1. Pt6TiSi2 in P-6, No. 174, -2% (0001) biaxial strain: DFT-PBEsol theoretical energy gap 0.00 eV
2. IrZrP2 in P4/nmm, No. 129: SevenNet-0 (machine-learned potential) (remark: without LO-TO splitting) highest-frequency Γ mode without LO–TO splitting 361 1/cm
3. LiVS2 in P-3m1: DFT-PBE density of electronic states g(E) within roughly 0.2 eV on either side of the Fermi level 0.424 states/eV per atom, average electron speed at the Fermi level 3.038 10⁵ m/s
4. γ-CuTi-type ZrAg, under biaxial strain of -1.5% in the (100) plane, other dimensions fixed: DFT-r2SCAN minimum optical phonon frequency ω_min at the Γ point (imaginary modes negative) 131.1 1/cm
5. Sn4GeS5Se5 in P3m1, No. 156: PBE+D3(BJ) length of lattice vector a 3.705 angstrom, lattice parameter c 29.35 angstrom, crystal density 5.249 g cm⁻³, mean distance to the closest neighbouring atom 2.616 angstrom, minimum first-shell coordination distance d_min of S 2.517 angstrom, longest S–neighbour distance in the first coordination sphere 2.597 angstrom
6. HfW3Si3Ge in Pm, No. 6, constrained to the HfTi3Si3Ge lattice: DFT-PBE mean distance to the closest neighbouring atom 2.508 angstrom, average nearest-neighbor distance at the 7-coordinate W site 2.662 angstrom
7. 4H hexagonal silver, sheared by +1.5% between the [0001] and [11-20] axes: PBE+D3(BJ) average electron speed at the Fermi level 13.43 10⁵ m/s
8. Mo3VS8 in Imm2, No. 44: PBE+D3(BJ) mean atomic volume 17.0 Å^3/atom
9. TiSiC2 in P3m1, No. 156, at p = 9 GPa: DFT (LDA) theoretical energy gap 1.09 eV
10. titanium orthosilicate in F-43m, No. 216, initial space group I-4: DFT-PBEsol E − E(F-43m) 0.00 meV per atom
11. ordered In0.75Ga0.25Sb in P-43m, No. 215: DFT (LDA) (remark: doubtful) minimum optical phonon frequency ω_min at the Γ point (imaginary modes negative) 41.15 1/cm
12. tantalum pentoxide in I4/mmm, No. 139: DFT-PBEsol E − E(Pbam) 55.46 meV per atom
13. TiNb3O8 in P2/m: DFT-PBEsol theoretical energy gap 0.00 eV
14. NiPd in P-6m2, No. 187: PET-OMat-S (machine-learned potential) c44 44.86 GPa, νH 0.360, longitudinal sound speed in the polycrystalline material 4.953 km/s, shear sound speed (polycrystalline) 2.317 km/s, θD from elastic constants 327.6 K
15. KCr3O8 in C2/m, No. 12, FM: LDA+U largest atomic spin magnetic moment 2.030 μ_B
16. In2CH2 in I-4m2, No. 119: DFT-PBEsol mean atomic volume 18.2 Å^3/atom